formula & system & functional & remark & e²qQ/h for ⁶⁹Ga [MHz] \\
\hline
α-gallium nitride & pair made of interstitial hydrogen and a nitrogen vacancy defect (H_i–Vac_N), charge +1, spin 1/2, about Cs symmetry, nucleus: Ga with 4 N at 1.94 to 1.95 Å, 3.12 Å from the atom with the most spin, mean of 2 alike & r2SCAN on HSE06 geometries & this charge is never the stable one; the sign means little, as η is near 1 & 5.22 \\